Calculated properties

Within rev-vdW-DF2, Sr6Cu2AuBi3 in Immm, orthorhombic is found to have an atomic volume of 31.7 Å³/atom. Sc2TiAl in Fm-3m was studied in r2SCAN (remark: doubtful), where its atomic volume equals 20.5 Å³/atom.